DFT results

β-Si3N4(0001) with 6.0 NH2 and 6.0 NH per nm², reaction N-SiHCl2* + H → N-SiCl2* + H2 (hydrogen abstraction by a radical; following N-H* + SiHCl3 → N-SiHCl2* + HCl; the grafted Si is bonded to one NH of the surface), 1.50 nm² cell
functional: HSE06-D3(BJ)//r2SCAN+rVV10
remark: not checked against measurements; no saddle was found
overall barrier for reaction and desorption, taken as the largest uphill energy difference from any earlier to any later state: 0.07 eV

fluorine ingress at the (100) face of copper, 1.7 fluorine atoms per square nanometre, from its most stable site on the surface to its most stable site 2.15 to 4.3 Å down
functional: BEEF-vdW on rescaled rev-vdW-DF2 geometries
remark: not checked against measurements; has an imaginary mode, so a lower structure may lie near; a lower route may have been missed; the saddle leads to a state with a displaced host atom
Ea (overall, without ZPE): 2.91 eV

inward diffusion of H at the Si/Ti-terminated C54-TiSi2(131) surface, axes a < b < c, 1.4 H atoms/nm², from its most stable site on the surface to that up to 2.15 Å deep
functional: RPBE on rescaled rev-vdW-DF2 geometries
remark: not checked against measurements
Ea (overall, without ZPE): 0.88 eV

α-cristobalite SiO2(101) with 4.9 single silanols per nm², reaction O-Ru(C5H5)* + N2H4 → O-Ru(NHNH2)* + CpH (co-reactant's ligand exchange; following O-H* + RuCp2 → O-Ru(C5H5)* + CpH; the grafted Ru is bonded to one O and one OH of the surface), 1.63 nm² cell
functional: HSE06-D3(BJ)//r2SCAN+rVV10
remark: r2SCAN+rVV10 missed its lab check on barriers; a spin crossing wasn't calculated; the path ends above the lowest product, and the step's own rise may be far lower
energetic span of the reaction path, desorption included (largest rise from any state to a later one): 4.01 eV

oxygen ingress at the (10-11) face of ruthenium, adsorbed oxygen at 10.6 atoms per nm² (7 per cell), only the most loosely bound atom leaving the adlayer, from its most favorable surface site to its most favorable site at most 2.15 Å below the surface
functional: BEEF-vdW on rescaled rev-vdW-DF2 geometries
remark: not checked against measurements
Ea (overall, without ZPE): 2.40 eV

inward diffusion of O at the Sc-terminated ScSi(010) surface, axes c < a < b, the most weakly bound atom of an adsorbed layer of 5.2 O atoms/nm² (3 per cell), with the others left on the surface, from its most stable site up to 2.15 Å deep to that 2.15 to 4.3 Å deep
functional: r2SCAN+rVV10 on rescaled rev-vdW-DF2 geometries
remark: not checked against measurements; the saddle leads to a state with a displaced host atom
Ea (overall, without ZPE): 0.98 eV

F-covered monoclinic HfO2(-111), 18.3 F atoms/nm², ligand transfer F* + AlCl2(CH3) → Cl* + AlFCl(CH3), which hands Cl to a top Hf atom (originally bonded to 5 F and 3 O), cell area 1.31 nm²
functional: r2SCAN+rVV10
remark: this method missed its lab check on barriers; a higher saddle may lie on the way; a lower path may exist; a more strongly bound state lies off this path; other bonds change too; the barrier may be largely the molecule's release from another site; the starting site has a lower form; the surface is metastable, as it has a lower form
effective barrier including desorption, defined as the largest rise from any state to a later state: 1.91 eV

N diffusion away from the bulk at the Si-terminated ZrSi2(021) surface, axis convention c < a < b, Γ_N = 4.9 nm⁻² (3 atoms per cell), only the most weakly bound adatom moves, most stable site 2.58–5.16 Å deep → most stable site 0–2.58 Å deep
functional: BEEF-vdW on rescaled rev-vdW-DF2 geometries
remark: not checked against measurements; a lower route may have been missed
Ea (overall, without ZPE): 0.50 eV

outward hopping of atomic oxygen at Si-terminated tetragonal WSi2(112), most weakly bound atom of a 4.8 atoms/nm² O adlayer (4 per cell), the rest remaining adsorbed, from its most stable site at a depth of 2.15–4.3 Å to its most stable subsurface site within 2.15 Å of the surface
functional: RPBE on rescaled rev-vdW-DF2 geometries
remark: not checked against measurements; a lower route may have been missed
Ea (overall, without ZPE): 0.71 eV

fluorinated β-Ga2O3(010), with 11.6 F per nm², ligand transfer F* + SiBr4 → Br* + SiFBr3, which hands Br to a top Ga atom (originally bonded to 3 F and 2 O), 1.37 nm² cell
functional: ωB97M-V//r2SCAN+rVV10
remark: r2SCAN+rVV10 missed its lab check on barriers; a more strongly bound state lies off this path; the saddle covers only part of the step; the surface is metastable, as it has a lower form
effective barrier including desorption, defined as the largest rise from any state to a later state: 0.73 eV

outward migration of nitrogen at the Si/Ti-terminated (210) surface of TiSi, axes b < c < a, 1.0 N atoms/nm², from its most stable site 2.15 to 4.3 Å deep to that up to 2.15 Å deep
functional: r2SCAN+rVV10 on rescaled rev-vdW-DF2 geometries
remark: not checked against measurements
Ea (overall, without ZPE): 0.79 eV

N diffusion into the Al/Ir-terminated IrAl(110) surface, adsorbed nitrogen at 5.9 atoms per nm² (3 per cell), only the most loosely bound atom leaving the adlayer, from its most favorable surface site to its most favorable site at most 2.15 Å below the surface
functional: BEEF-vdW on rescaled rev-vdW-DF2 geometries
remark: not checked against measurements; the layer reconstructs the surface, and other reconstructions may be lower; metastable, as a structure with two adatoms bonded lies lower; a lower route may have been missed; the saddle leads to a state with another adatom moved
Ea (overall, without ZPE): 1.82 eV

inward diffusion of N at the Al-terminated γ-TiAl(110) surface, indices of the four-atom cell, 1.5 N atoms/nm², from its most stable site up to 2.15 Å deep to that 2.15 to 5 Å deep
functional: rev-vdW-DF2
remark: not checked against measurements
Ea (overall, without ZPE): 2.44 eV
zero-point energy correction to the barrier: -0.03 eV
kinetic prefactor (300 °C): 8.5e+12 s⁻¹

inward F diffusion at the ε-TaN(10-11) surface with N termination, adsorbed fluorine at 4.8 atoms per nm² (4 per cell), only the most loosely bound atom leaving the adlayer, from its most favorable surface site to its most favorable site at most 2.15 Å below the surface
functional: r2SCAN+rVV10 on rescaled rev-vdW-DF2 geometries
remark: not checked against measurements; the saddle leads to a state with a displaced host atom
Ea (overall, without ZPE): 4.70 eV

H-Ge(111) surface with each top Ge atom singly terminated, etch step (*Ge)GeF3 + HF(g) + HF(g) → *GeH + GeF4(g) + HF(g) (HF breaking the last Ge-Ge back bond, with a second HF as the proton's relay; once the site has reacted with 2 HF), in-plane cell area of 1.25 nm²
functional: rev-vdW-DF2//r2SCAN+rVV10
remark: r2SCAN+rVV10 missed its lab check on barriers; a better way to the gas may need less; other bonds change too; the product probably lies well above its usual form
overall reaction barrier, taken as the greatest climb from any state to a later one on the energy profile including desorption: 2.05 eV

hydroxylated α-Al2O3(0001), with 15.3 bridging OH per nm², reaction O-H* + Ta(NtBu)(NMe2)3 → O-Ta(NtBu)(NMe2)2* + HNMe2 (first ligand exchange), simulation cell of area 1.37 nm²
functional: r2SCAN+rVV10
remark: this method missed its lab check on barriers; a lower path may exist; includes a rearrangement after desorption
overall barrier for reaction and desorption, taken as the largest uphill energy difference from any earlier to any later state: 0.78 eV